DFT results

According to HSE06, interstitial O diffusion in 3C-silicon carbide (F$\bar{4}$3m) (path: the lowest for long-range travel, charge 0) (remark: depends on the cell's size; not checked against measurements) has a migration energy barrier of 3.13 eV, a migration volume ΔV$_m$ = ∂E$_m$/∂P of 0.4 Å3, a rate of change of the diffusion barrier with equibiaxial tensile strain in the (001) plane, lowest value over orientations of -33 meV/%, a biaxial strain sensitivity of the activation energy for migration, (001) plane, tension positive, signed maximum over orientations of 43 meV/%, a lower limit over orientations of the slope of hopping barrier versus tensile strain, uniaxial loading along [110] of -64 meV/% and a largest (most positive) strain coefficient of the migration energy among orientations, under uniaxial tension along [110] of 109 meV/%.
At the rev-vdW-DF2 level, Ru(0001) with adsorbed Si$_2$ (remark: this method missed its lab check; an adsorbate's atoms are at most weakly bonded to each other) shows a ΔE$_f$ [SiH$_4$(g)/H$_2$(g) reference] of -2.35 eV.
According to r2SCAN+rVV10, the reaction Hf-N-H* + SiH2Cl2 → Hf-N-SiH2Cl* + HCl (next cycle's ligand exchange; following N-H* + HfCl4 → N-HfCl3* + HCl and then N-HfCl3* + NH3 → N-HfCl2(NH2)* + HCl and then N-HfCl2(NH2)* + NH3 → N-HfCl(NH2)2* + HCl and then N-HfCl(NH2)2* + NH3 → N-Hf(NH2)3* + HCl; the grafted Hf is bonded to one N and two NH2 of the surface) on β-Si$_3$N$_4$(0001) with 6.0 surface NH$_2$ and 6.0 surface NH species per square nanometre (cell cross-section 1.50 nm² parallel to the surface) (remark: not checked against measurements) has an adsorption energy before reaction (negative if bound) of -1.79 eV and a reaction energy ΔE, separated reactants → separated products, at the most favorable site found of -0.39 eV.
According to transition-state theory on r2SCAN+rVV10, the reaction AlMe2(OiPr) → C5H12AlO* + H* (by C-H scission; AlMe2(OiPr) = isopropoxodimethylaluminium) at a full inhibitor layer of butanethiol (bound by BuSH → C4H9S* + ½ H2; 6.1 per nm²) on bare Cu(111) (1.48 nm² cell, gas at 10 Pa) (remark: not checked against measurements; a surface atom is drawn up, over an unknown barrier; from a constrained structure, not a true saddle; the final products' energy is unknown; with estimated vibrations) has a log₁₀ of the net reaction rate per surface site (s⁻¹) at 150 °C, side reactions ignored of -33.4, a log₁₀ of the net reaction rate per surface site (s⁻¹) at 250 °C, side reactions ignored of -27.3 and a log₁₀ of the net reaction rate per surface site (s⁻¹) at 350 °C, side reactions ignored of -23.2.
At the rev-vdW-DF2//r2SCAN+rVV10 level, the etch step *Hf + *NH2 + HF(g) → *Hf-F + NH3(g) (HF turning NH2 into NH3) on aminated monoclinic HfO2(001), with 3.8 bridging NH2 and 3.8 bridging OH per nm² (1.06 nm² cell) (remark: not checked against measurements; a better way to the gas may need less; the surface is metastable, as it has a lower form) shows a reaction energy of the product desorption step of 1.07 eV.
At the r2SCAN+rVV10 level, monoclinic (P21/c) ZrO2 with Si on 12.5% of the cation sites, with the dopants filling adjacent cation planes in turn, normal to the polar phase's c axis (stress-free, Zr28Si4O64 cell) (remark: not checked against measurements; the monoclinic phase is strongly distorted) shows an orientationally averaged ε$_∞$ of 4.69.
According to PBE0-D3(BJ)/SMD//B3LYP-D4, the aqueous cleavage of the In-O bond of In(OH)2(H2O)-OSn(OH)3 (a cluster model of an oxide of In, Ga, Zn or Sn, such as IGZO or ITO) by acid hydrolysis with H3O⁺ (3 additional explicit water molecules, 1 M etchant, hydrolysis) (remark: this method missed its lab check; the metal has fewer neighbors than in many solids, so may react far more easily than its film; the metal may hold too few waters; ωB97M-V's barriers on metals are below measured ones; forms with a further bridge, which can be much lower, were left out) has an activation free energy at 25 °C (largest rise from the reactants or any earlier minimum) of 45.2 kJ/mol and a log10(k$_{Eyring}$/s⁻¹) per bond at 25 °C with 1 mol/L etchant of 4.9.
According to harmonic transition-state theory on rev-vdW-DF2, breakdown of CCC already adsorbed on Al/Ni-terminated NiAl(110) into C2* and adsorbed C (remark: this method missed its lab check on barriers) has a log10(k$_f$/s⁻¹) at 200 °C of 0.9, a log10(k$_f$/s⁻¹) at 300 °C of 3.0, a log10(k$_f$/s⁻¹) at 400 °C of 4.5 and a common logarithm of the rate constant of the back reaction in s⁻¹ per site, at 300 °C and unit coverages of -0.5.
According to r2SCAN on r2SCAN+rVV10 geometries, an O atom (in C5O5W; bonded to C, and to 3 Mo of the surface) of the adsorbed product of the step W(CO)6 → W(CO)5* + CO* on clean Mo(110) (surface coverage 0.89 nm⁻²) (remark: the product may have lower forms) has a Bader charge on O in the ground state of -1.18 e, an O Bader charge (core-hole state, incl. hole charge) of -0.78 e and a Bader electrons gained by the adsorbate upon core-hole creation (overestimates the charge transfer) of 0.80.
At the r²SCAN level, an In atom (bonded to 5 O; to 6 O without the defect; 2.46 Å from the defect) at an O vacancy holding one H (charge +1; as H on metal; the missing O was bonded to 2 In and 2 Ga; nearest metals Ga at 1.8 Å, Ga at 2.1 Å, In at 2.5 Å, In at 2.5 Å and Zn at 3.2 Å) in amorphous In-Ga-Zn oxide (In:Ga:Zn = 4:2:3) (remark: such values missed their lab check, which had only other elements; a learned potential made the glass) shows a ¹¹⁵In nuclear quadrupole coupling constant (C_Q) of -128 MHz and a η (EFG) of 0.56.
According to HSE06-D3(BJ)//r2SCAN+rVV10, the reaction Te (adatom) + Si (top layer) → Te (top layer) + Si (adatom) (an adatom's exchange into the top layer) on clean Si(001) 2×1 (cell cross-section 2.36 nm² parallel to the surface) (remark: not checked against measurements) has a reaction energy ΔE of 0.81 eV.
At the ωB97M-V//r2SCAN+rVV10 level, the reaction Si-H* + SiMe3(NEt2) → Si-SiMe3* + HNEt2 (ligand exchange on a hydrogen-ended surface) on H-terminated Si(100)-(2×1) with one H per dimer atom (cell cross-section 1.18 nm² parallel to the surface) (remark: not checked against measurements) shows an adsorption energy before reaction (negative if bound) of -0.69 eV, an energy change on going from the separated reactants to the separated products of 0.07 eV, a reaction energy ΔE, separated reactants → adsorbed products (before desorption) of -0.32 eV and an E$_{des}$ (product) of 0.38 eV.
According to r²SCAN, gallium-doped SiGe (F-43m) with a dopant concentration of 3.7×10²⁰ atoms/cm³ (1.56% of the silicon replaced) (non-SOC calculation, ordered alloy host at its undoped r2SCAN lattice constants, periodic neutral impurity array) (remark: not checked against measurements) has a ratio of doped to pristine band group velocity at the Fermi level, with supercell folding corrected for of 0.98, a Bloch spectral weight of the unfolded band at the Fermi level E$_F$ of 94 %, a Ga character of the band at the Fermi surface of 2.8 % and a projected weight of the undoped band on the atom to be replaced, at the Fermi surface of 0.6 %.
According to r2SCAN+rVV10, the reaction O-H* + GeCl4 → O-GeCl3* + HCl on amorphous Si$_2$N$_2$O surface terminated with 1.7 NH$_2$, 3.4 OH and 3.4 NH groups per nm² (cell footprint 1.18 nm²) (remark: its edge-sharing tetrahedra may be unusually reactive; one patch of a glass that a learned potential made; the slab has a lower form) has a final-state (FS) bond length of the new Ge–O bond of 1.72 Å.
According to HSE06, oxygen vacancy near the a-HfO$_2$/a-Al$_2$O$_3$ interface (0.1 Å into the amorphous Al2O3 from interface 1, total charge 0, reaction: the O vacancy + H2 → 2 H on its cations) (remark: one path at one site in one model; may include a change elsewhere in the stack; not checked against measurements) has a relative energy of the final state (zero: separated neutral site and H$_2$ gas molecule) of -1.61 eV.
According to r2SCAN-D4/SMD//B3LYP-D4 with no outer waters and a literature proton hydration energy, the aqueous equilibrium [RuO2(H2O)4]²⁺ ⇌ [RuO2(OH)(H2O)2]⁺ + H2O + H⁺ (remark: the same calculation in ωB97M-V/SMD missed its lab check; the method's mean absolute error on like measurements is 4.0 log units; a closed shell was kept, though an open one is lower) has a −log K$_a$ at 25 °C of -12.2.
According to PBEsol ΔSCF on r2SCAN+rVV10 geometries, a C atom (in C12H15Hf; bonded to 3 C and Hf; one of 2 alike) of the adsorbed product of the step O-Hf(MeCp)2(OMe)* → O-HfH(MeCp)2* + H2C=O (earlier: Hf(MeCp)2Me(OMe) binds at O-H and loses Me as CH4) on α-cristobalite SiO$_2$(101) surface with 4.9 single silanol groups per nm² (surface coverage 0.61 nm⁻²) (remark: its lab check passed, but had no case like this; the product may have lower forms) has a binding energy E$_b$ of the carbon 1s level with respect to the vacuum level of the surface without adsorbates (calibrated to one measured line) of 290.63 eV.
At the r2SCAN+rVV10 on rescaled rev-vdW-DF2 geometries level, outward H diffusion at RuAl(100) (Al-terminated) (hydrogen at 1.4 atoms per nm², moving from its lowest energy minimum at depths of 2.15 to 4.3 Å to its lowest at depths up to 2.15 Å) (remark: not checked against measurements) shows an overall activation barrier E$_a$ (not ZPE-corrected) of 0.23 eV.
According to optB88-vdW//rev-vdW-DF2, CH3I adsorbed on Co/Si-terminated CoSi2(110) (remark: the same calculation in rev-vdW-DF2 missed its lab check on binding energies) has an adsorption Gibbs free energy ΔG$_{ads}$(T, p) at T = 200 °C and p = 10 Pa, harmonic approximation of 0.26 eV, an adsorption Gibbs free energy ΔG$_{ads}$(T, p) at T = 300 °C and p = 10 Pa, harmonic approximation of 0.49 eV and an adsorption Gibbs free energy ΔG$_{ads}$(T, p) at T = 400 °C and p = 10 Pa, harmonic approximation of 0.70 eV.
According to harmonic transition-state theory on r2SCAN+rVV10//rev-vdW-DF2, loss of one O atom from adsorbed CH$_3$N(CH$_3$)CH$_2$CH(CH$_2$)O to the surface, forming CH$_3$N(CH$_3$)CH$_2$CHCH$_2$* and O*, on Al-terminated CuAl$_2$(001) (θ phase) (remark: the same calculation in rev-vdW-DF2 missed its lab check on barriers) has a common logarithm of the rate constant of the back reaction in s⁻¹ per site, at 300 °C and unit coverages of 0.1.
At the DD-PBE0 + transition-state theory with r2SCAN prefactors level, interstitial hydrogen in amorphous indium gallium zinc oxide (In:Ga:Zn = 1:1:2) (simulation cell of 162 atoms, sample ID 3) (remark: a learned potential made the glass; the activation energy is too high, to judge by measurements) shows an activation energy of diffusion for the defect in the +1 charge state, 100–400 °C of 1.05 eV and a log10 of the Arrhenius prefactor of the diffusivity in cm²/s for charge +1 between 100 and 400 °C of -1.5.
According to r2SCAN+rVV10, the reaction In(CH3)3(g) + NH2* → NH(In(CH3)2)* + CH4(g) (exchange with a surface group; the two bonds swap partners) at a surface In atom on otherwise H-covered InN(0001) (H on three top atoms in four, a neighbouring In bears H, 1.30 nm² cell) (remark: not checked against measurements; a lower path may exist; the surface rearranged as it relaxed) has an activation barrier from the adsorbed state of 1.11 eV, an E$_{TS}$ relative to separated reactants of 0.48 eV, a barrier for the back reaction of the adsorbed products of 2.08 eV and an overall reaction barrier, maximum energy rise from any state to a subsequent state, including product desorption of 1.11 eV.
At the r²SCAN level, the Rh (fcc)/CoSi (B20) interface in the (111)/(001) orientation (written bottom/top, 15:5 surface unit cells matched, mismatch strain up to 1.6%, each crystal twisted by 3° from the previous one (close-packed rows)) (remark: this method missed its lab check; an idealized interface) shows a W$_{ad}$ of the Rh/CoSi interface with Rh below of 3.57 J m⁻².
At the r²SCAN level, an O atom (bonded to 2 In and 1 Ga; to 3 In and 1 Ga without the defect; 2.63 Å from the defect) at an O vacancy holding one H (charge +1; as H on metal; the missing O was bonded to 1 In, 2 Ga and 1 Zn; nearest metals Ga at 1.8 Å, Zn at 2.1 Å, In at 2.3 Å, Ga at 2.3 Å and Ga at 3.4 Å) in a-InGaZnO$_4$ (remark: not checked against measurements; a learned potential made the glass; without the cell's charged background, about 0.2 eV higher per unit of positive charge; with the core hole its sign may differ) shows a ΔE$_B$(O 1s, initial state) with respect to the pristine-film O average of 0.03 eV and an initial-state O 1s core-level binding energy shift relative to the same atom in the defect-free structure of -0.31 eV.
According to PBE0-D3(BJ)//ωB97X-D3(BJ), the gas-phase dissociative electron attachment e⁻ + MgCl(NMe2) → MgCl + NMe2⁻ (remark: not checked against measurements) has a thermochemical reaction threshold ΔE(0 K) of 2.22 eV.
At the CCSD(T)//PBE0-D3(BJ) level, the gas-phase reaction [GaMeCl2]2 → 2 GaMeCl2 shows a dissociation enthalpy at 298 K of 100.9 kJ/mol.
At the r2SCAN+rVV10//rev-vdW-DF2 level, the dissociation of MoO(OH)Br$_2$* into MoOBr$_2$* and OH* on Mo/N-terminated β-Mo$_2$N(001) (remark: the same calculation in rev-vdW-DF2 missed its lab check) shows a forward barrier E$_a$,fwd, referenced to the adsorbed reactant of 1.02 eV.
According to r²SCAN, Al-terminated D022 Al3Nb(001) with a flat, clean surface (primitive surface cell) has a first interlayer spacing relaxation (negative if contracted) of -1.9 %.
At the r2SCAN+rVV10 level, the band of the Hf-O stretch of O bonded to C and Hf (mixed with the motion of the slab's own bonds; one mode per cell) at the reacting site after the step O-H* + Hf(OMe)4 → O-Hf(OMe)3* + MeOH on hydroxylated α-Al$_2$O$_3$(0001) surface with 15.3 bridging OH groups per nm² (cell covering 1.4 square nanometres) (remark: the product may have lower forms) shows a ⟨d⟩ of the stretching bonds of 2.013 Å and a Cartesian interatomic force constant along the bond of 13.1 eV/Å².
At the ωB97M-V/SMD//B3LYP-D4 level, the aqueous oxidation of the Si-Si bond of Si(OSiH3)2(SiH3)-SiH3 (a cluster model of silicon under its native oxide) by HO2⁻ (1 M etchant, +3 explicit H2O, multi-step oxidation) (remark: this method missed its lab check; the change with temperature is unreliable; rough, as its top isn't a saddle) shows an activation free energy at 80 °C (largest rise from the reactants or any earlier minimum) of 34.2 kJ/mol and a log10(k$_{Eyring}$/s⁻¹) per bond at 80 °C with 1 mol/L etchant of 7.8.
At the LAK on r2SCAN geometries level, an O atom (bonded to 3 In and 1 Ga; 2.99 Å from the defect) at an O vacancy (charge +2; the missing O was bonded to 2 In and 2 Zn; nearest metals Zn at 2.2 Å, Zn at 2.7 Å, In at 2.9 Å, Ga at 3.1 Å and Ga at 3.1 Å) in amorphous mixed oxide of indium, gallium and zinc in the atomic proportions 3:1:1 (remark: such values missed their lab check; a learned potential made the glass) shows a C_Q(¹⁷O) of -2.32 MHz.
At the r2SCAN+rVV10 with PBEsol's Born charges and ε∞ level, rutile TiO2 with 1 Ca for Ti and 1 O vacancy in 12 formula units (lowest arrangement found, stress-free, space group Pm, the ideal rutile cell's axes a ≤ b, single domain at 0 K and fixed strain) (remark: this method missed its lab check; the rutile cell is partly reconstructed; the rutile cell can't hold a distortion that may lower it; a very soft mode makes the permittivity uncertain along one axis; functionals disagree on whether it's polar; the cell is polar, so this may be a frozen ferroelectric's response; undoped rutile TiO2 comes out much too soft) shows a lowest principal static k-value of 84.0, a middle eigenvalue of the static dielectric tensor of 129 and a max. principal static k-value of 433.